Computed values

When NiHf2Si2 (C2/m) is calculated with r²SCAN, the heat of formation is -0.90 eV atom⁻¹. When Sc4C5 (Pbam) is calculated with r²SCAN, the heat of formation is -0.55 eV atom⁻¹.